Simulation summary

polar o-phase (Pca21) HfO₂ (001) film with 6 layers of metal ions and vacuum on both sides, polarization along c, per 26 Å² cell: 3 H₂O on each side, 1 H⁺ removed from the positive side and added to the negative side by r2SCAN+rVV10 (remark: not checked against measurements) -> effective coordination number (ECoN) of cation layer 1 from the positive polar face 6.7, effective coordination number (ECoN) of cation layer 2 from the positive polar face 6.8, effective coordination number (ECoN) of cation layer 3 from the positive polar face 6.8, effective coordination number (ECoN) of cation layer 4 from the positive polar face 6.8, effective coordination number (ECoN) of cation layer 5 from the positive polar face 6.8, effective coordination number (ECoN) of cation layer 6 from the positive polar face 6.9
amorphous SiO₂ film surface with an areal OH density of 4.1/nm², dicarbonyl(methylcyclopentadienyl)(nitrosyl)molybdenum adsorbed, supercell area of 1.45 nm² by transition-state theory on r2SCAN+rVV10 (remark: not checked against measurements; one patch of a glass that a learned potential made; the slab has a lower form) -> Arrhenius parameter Ea of molecular desorption at 250 °C 1.07 eV, log10 of the pre-exponential factor for molecular desorption in s⁻¹ at 250 °C 19.3, common logarithm of k_des in s⁻¹ for the molecularly adsorbed species leaving intact at 150 °C 6.5, common logarithm of k_des in s⁻¹ for the molecularly adsorbed species leaving intact at 250 °C 9.0, common logarithm of k_des in s⁻¹ for the molecularly adsorbed species leaving intact at 350 °C 10.6, common logarithm of k_des in s⁻¹ for the molecularly adsorbed species leaving intact at 450 °C 11.8
bare W(110) versus amorphous Si₃N₄ with surface densities of 4.3 nm⁻² NH₂ and 4.3 nm⁻² NH, initial uptake of (cyclopentadienyl)trimethoxohafnium with no inhibitor, p_precursor = 10 Pa by transition-state theory on r2SCAN+rVV10 (no better than guessing on published processes) (remark: this method missed its lab check on sticking probabilities; first steps on ideal surfaces, not a film's selectivity; one patch of a glass that a learned potential made; the slab has a lower form; this approach missed its lab check on selectivity; uptake on W(110) may be too high) -> log10 of the uptake selectivity for W(110) over Si₃N₄ (ratio of rates) at 150 °C 3.4, log10 of the uptake selectivity for W(110) over Si₃N₄ (ratio of rates) at 250 °C 3.9, log10 of the uptake selectivity for W(110) over Si₃N₄ (ratio of rates) at 350 °C 4.6
the gas-phase reaction CH2CHCHO → CH2CHCO + H by a collision-limit estimate on PBE0-D3(BJ) with Lindemann falloff (remark: not checked against measurements) -> log10 of the upper limit to the rate constant in s⁻¹ at 300 °C in 100 Pa of N₂ -14.9
pair of neutral Cl and I atoms in vacuum, lowest electronic state found, unrestricted calculation by scalar-relativistic r2SCAN -> 2M_S at R = 0.25 Å 2, 2M_S at R = 0.35 Å 2, 2M_S at R = 0.4 Å 2, 2M_S at R = 0.45 Å 2, 2M_S at R = 0.5 Å 2, 2M_S at R = 0.6 Å 4
underdense amorphous InGaZnO₄ of density 4.75 g/cm³, O atom (bonded to 2 In and 1 Zn; 4.00 Å from the defect) at interstitial H (charge -1; as a hydroxyl; nearest metals Zn at 2.5 Å, In at 2.7 Å, In at 2.7 Å, Ga at 2.9 Å and Ga at 3.6 Å) by HSE06 on r2SCAN geometries (remark: such values missed their lab check; a learned potential made the glass; it may ionize in a larger cell; metals trap two of the electrons, and in HSE06 such forms are almost never as stable as charge +1) -> ¹⁷O QCC (C_Q) 4.37 MHz
gas-phase reaction MoCl5(NEt2) → MoCl5 + NEt2 by a collision-limit estimate on ωB97M(2)//PBE0-D3(BJ) (remark: not checked against measurements) -> log10 k∞ (s⁻¹), upper bound, 200 °C 3.1, log10 k∞ (s⁻¹), upper bound, 300 °C 6.0, log10 k∞ (s⁻¹), upper bound, 400 °C 8.0
Ni(111) slab, initially bare, with S surface coverage of 4.8 atoms per square nanometre, reaction H2S(g) → S(surface) + H2(g), cell area 0.62 nm² by rev-vdW-DF2//r2SCAN+rVV10 (remark: r2SCAN+rVV10 missed its lab check; its electronic state is in doubt) -> mean reaction energy between zero coverage and this coverage -2.03 eV
the reaction Si2H6* → 2 SiH3* on Rh(111) precovered with 4.0 Cl per nm², 1.01 nm² cell by r2SCAN+rVV10//rev-vdW-DF2 (remark: the same calculation in rev-vdW-DF2 missed its lab check on clean surfaces' barriers; the path may rise further; any barrier to entering the layer is left out; only an estimate, as no saddle converged; the slab's lower magnetic state isn't used; further bonds break past the saddle) -> apparent activation barrier, referenced to the gas-phase reactant -0.78 eV
MnP-type tungsten phosphide (Pnma) by optB88-vdW//rev-vdW-DF2 (remark: not checked against measurements) -> ΔHf (from solid W and black phosphorus) -0.34 eV per atom
hafnium-doped wurtzite ZnO (4.17% of the cation sites) with 4.17% compensating cation vacancies, cell and ions relaxed to zero stress, single Zn₄₄Hf₂O₄₈ SQS cell by LDA (remark: not checked against measurements) -> piezoelectrically stiffened longitudinal sound velocity along the c axis 5.63 km/s
fluorinated rutile SnO₂(110) surface with F coverage of 9.3 nm⁻², reaction Sn(acac)* + 3 F* → Sn vacancy + SnF3(acac)(g) at a top Sn atom (originally bonded to 5 O and 1 F), cell area 1.29 nm² by RPBE//r2SCAN+rVV10 (remark: not checked against measurements; sensitive to the slab's thickness) -> desorption energy of the etching product 1.35 eV